Computed values

[RPBE] rhodium aluminide [Pm-3m, no. 221], missing Rh atom (VRh) (remark: the same calculation in r2SCAN missed its lab check on diffusion in compounds): migration energy = 3.16 eV, Q (formation plus migration), stoichiometric crystal at 300 °C = 3.92 eV